Computed values

Q: What does PBEsol give for triclinic Cu2ScAlS3Se [P1, no. 1]?
A: The static k value is 12.

Q: What does r2SCAN+rVV10 give for CoNi3Cu2In2 [Fmmm]?
A: The net spin moment is 0.2 μ_B/atom.

Q: What does HSE06 give for orthorhombic CuAuIn [Imma, no. 74] (remark: without LO-TO splitting)?
A: The maximum zone-center phonon frequency (no LO-TO splitting) is 212 cm-1.

Q: What does r2SCAN give for cubic In4Bi3P [P-43m, no. 215]?
A: The polycrystalline shear modulus in the Voigt-Reuss-Hill approximation is 18.33 GPa, the isotropic Young's modulus in the Voigt–Reuss–Hill (VRH) scheme is 47.89 GPa, the frequency of the highest optical mode at Γ in the computed cell is 261.2 cm-1, the energy of mixing ΔE_mix (reference states: InP and InBi, both in space group F-43m) is 55.17 meV/atom, the VRH Poisson's ratio is 0.306 and the polycrystalline longitudinal sound velocity is 3.145 km/s.

Q: What does r2SCAN give for tetragonal WMoSn [I4/mmm, no. 139] (biaxial ε_∥ = -1%, (001) plane)?
A: The lowest optical-branch frequency at the BZ center (negative for an imaginary mode) is 67.16 cm-1.

Q: What does HSE06+D3(BJ) give for fluorite CdF2 (remark: doubtful: it includes the strain energy of another functional's geometry)?
A: The formation enthalpy is -2.3 eV/atom.
As measured, it has a formation enthalpy of -700.4 kJ/mol, or -2.42 eV/atom (298 K, fluorine bomb calorimetry).

Task: estimate the r2SCAN result for orthorhombic Si7C [Amm2, no. 38] (shear strain of +3.38% between the [100] and [001] directions) (remark: without LO-TO splitting).
Answer: maximum zone-center phonon frequency (no LO-TO splitting) 629 cm-1

Q: What does r2SCAN give for tetragonal ScTi2Ga4 [I4/mmm, no. 139] (remark: doubtful: the average over energy may be far from the value at the Fermi level itself, and can even change the other way)?
A: The D(E) averaged from about 0.2 eV below to about 0.2 eV above E_F is 0.692 states/eV per atom.